Calculated properties

The reaction W-O + H2 → W-H + H-O of one molecule with one W-O bond in a-WO$_{3}$ (at one 1.7 Å bond picked for a low product, with the attacked W bonded to 4 O, and the leaving O to 1 W) was studied in r2SCAN+rVV10 (remark: this method missed its lab check on reaction energies; a learned potential made the glass; other bonds change too; its cells are open ones, with large voids; the search is unsure in glasses with a metal; reducing the cations instead may be far more favourable; the attacked bond doesn't fully break), where its reaction energy (from the free gas and the empty glass, negative if favourable) equals -0.21 eV. Within RPBE//r2SCAN+rVV10, the reaction O-H* + (O)2AlEt* → (O)3Al* + C2H6 (later ligand exchange; following O-H* + AlEt3 → O-AlEt2* + C2H6 and then O-H* + O-AlEt2* → (O)2AlEt* + C2H6; the grafted Al is bonded to two O and one OH of the surface) on hydroxylated alpha-Al$_{2}$O$_{3}$ (0001) surface with 15.3 bridging OH groups per square nanometre (1.37 nm² cell) (remark: not checked against measurements) is found to have a reaction energy (to the separated products) of -0.52 eV, a reaction energy (to the adsorbed products, before desorption) of -0.40 eV and a desorption energy of the gaseous product of -0.12 eV. Within rev-vdW-DF2, the reaction CCHCC* → CCHC* + C* on Si-terminated HfSi(210) (axes b < c < a) (remark: not checked against measurements; the surface itself rearranges) is found to have a reaction energy (each species adsorbed separately) of 0.29 eV. on-surface decomposition of Al(N(CH$_{3}$)$_{2}$)2I* to Al(N(CH$_{3}$)$_{2}$)2* and I* on Al/Cu-terminated η2-CuAl(001) (b < c < a convention) was studied in optB88-vdW//rev-vdW-DF2 (remark: this method puts whole depositions too far uphill), where its reaction energy (each species adsorbed separately) equals 0.02 eV. Within RPBE//rev-vdW-DF2, RhCl(CO)$_{2}$* dissociation into RhCl(CO)* and CO* on Rh(100) (remark: this method puts whole depositions too far uphill) is found to have a reaction energy (each species adsorbed separately) of -0.40 eV. Within rev-vdW-DF2, SiH$_{2}$SiH$_{2}$(a) → 2 SiH$_{2}$(a) over the Si/Ti-terminated Ti$_{5}$Si$_{3}$(0001) facet (remark: not checked against measurements; the program warned about an electronic state) is found to have a reaction energy (each species adsorbed separately) of -0.59 eV. Within r2SCAN on r2SCAN+rVV10 geometries, the reaction Y-O + HBr → Y-Br + H-O of one molecule with one Y-O bond in a-Y$_{2}$O$_{3}$ (mean over 3 typical bonds) (remark: the same calculation in r2SCAN+rVV10 missed its lab check on reaction energies; a learned potential made the glass; the search is unsure in glasses with a metal; at some sites the attacked bond doesn't fully break) is found to have a reaction energy (from the free gas and the empty glass, negative if favourable) of 0.08 eV. Within RPBE//rev-vdW-DF2, the step CCCHCC* → CCHCC* + C* on θ-CuAl$_{2}$(101) terminated by both Al and Cu (remark: not checked against measurements; the surface itself rearranges) is found to have a reaction energy (each species adsorbed separately) of 0.96 eV. Within rev-vdW-DF2, the surface step Ir(hfac)* → Ir(CF$_{3}$C(O)CC(CF$_{3}$)O)* + H* on Ir(100) (hfac: hexafluoroacetylacetonate) (remark: this method puts whole depositions too far uphill) is found to have a reaction energy (each species adsorbed separately) of -0.32 eV. Within rev-vdW-DF2, the reaction PF* → F* + P* on Al/Ru-terminated RuAl(110) (remark: not checked against measurements) is found to have a reaction energy (each species adsorbed separately) of -0.56 eV. the reaction MoOI4* → MoOI3* + I* on Mo/Si-terminated tetragonal MoSi2(110) was studied in r2SCAN+rVV10//rev-vdW-DF2 (remark: this method puts whole depositions too far uphill), where its reaction energy (each species adsorbed separately) equals -0.49 eV. *HCOOH → *HCOO + *H on CO*-precovered Ru(10$\bar{1}$5), 8.9 CO* nm⁻² (1.35 nm² cell) was studied in optB88-vdW//rev-vdW-DF2 (remark: not checked against measurements; the layer rearranges into a higher form than its reference, and a lower one may exist; the search may have missed a lower arrangement of the layer), where its reaction energy (each species adsorbed separately) equals -0.55 eV. The reaction Al-O + H2 → Al-H + H-O of one molecule with one Al-O bond in a-Al$_{3}$O$_{3}$N (mean over 3 typical bonds) was studied in r2SCAN on r2SCAN+rVV10 geometries (remark: the same calculation in r2SCAN+rVV10 missed its lab check on reaction energies; a learned potential made the glass; the search is unsure in glasses with a metal; at some sites the attacked bond doesn't fully break), where its reaction energy (from the free gas and the empty glass, negative if favourable) equals 2.21 eV. CH$_{3}$OH* → CH$_{3}$O* + H* on Mo(110) already carrying 10.7 × 10¹⁴ O adatoms/cm² (1.12 nm² cell) was studied in rev-vdW-DF2 (remark: not checked against measurements; the layer rearranges into a lower form than its reference; the layer has a lower arrangement that the search missed), where its reaction energy (each species adsorbed separately) equals -1.29 eV. the reaction CH3NC(CH3)N* → CH3CNCH3* + N* on Ni/Si-terminated NiSi(010) (axes b < a < c) was studied in rev-vdW-DF2 (remark: not checked against measurements), where its reaction energy (each species adsorbed separately) equals -0.44 eV. Within r2SCAN+rVV10, the reaction O-H* + O-Ta(NMe2)4* → (O)2Ta(NMe2)3* + HNMe2 (later ligand exchange; following O-H* + Ta(NMe2)5 → O-Ta(NMe2)4* + HNMe2; the grafted Ta is bonded to one O of the surface) on hydroxylated hexagonal La$_{2}$O$_{3}$(0001) surface with 10.0 OH/nm² (1.20 nm² cell) (remark: not checked against measurements) is found to have a reaction energy (to the separated products) of 1.12 eV, a reaction energy (to the separated products, at the best site found) of -0.46 eV, a reaction energy (to the adsorbed products, before desorption) of 0.14 eV and a desorption energy of the gaseous product of 0.99 eV.